First-principles data

r2SCAN+rVV10 run on Cs8Rb9O4 in P-3, (0001) surface finished: surface energy per unit area = 0.06 J/m^2
r2SCAN, of the electrons alone, at long wavelengths run on Ba9La2Ti12O36 in Cm finished: optical birefringence = 0.082, RI = 2.333
r2SCAN, from the Fermi surface run on C15b Laves phase MgCu4Sn finished: mean free-carrier plasma frequency ωpl = 4.27 eV
r²SCAN run on HfSnC6 in P63mc finished: static k value = 10.8